First-principles data

orthorhombic CsAlHf2S5O (Amm2) by HSE06@PBE -> computed band gap 2.00 eV
trigonal ordered AlSe0.75S0.25 (P3m1) by HSE06@PBE -> computed band gap 1.86 eV
rhombohedral BaZnC2O6 (R-3m) by HSE06@PBE -> computed band gap 5.08 eV
rhombohedral Fe4Co3 (R-3m), under 2.5 GPa by PW91 -> computed band gap 0.00 eV
monoclinic ordered Sn0.25Ge0.75Se (Cm), +6.75% shear deformation between [001] and [010] by r2SCAN+rVV10 -> computed band gap 0.21 eV
trigonal Sn3TeSe5 (P3m1) by PBE+D3(BJ) -> computed band gap 0.00 eV
monoclinic ordered In0.5Al0.5P0.75As0.25 (Pm) by HSE06 -> computed band gap 1.72 eV
GeSc2Te4, ultrathin sheet by HSE06 -> computed band gap 0.00 eV
SnAsSe3, ultrathin sheet, uniaxial ΔL/L0 = +2.4% along the in-plane direction orthogonal to a shortest lattice vector by r2SCAN -> computed band gap 0.75 eV
WSeTe, ultrathin sheet by PBEsol -> computed band gap 1.47 eV
monoclinic TiPtS2Se2 (P2/m) by B3LYP -> computed band gap 1.14 eV
monoclinic KInP2O7 (C2) by HSE06@PBE -> computed band gap 5.76 eV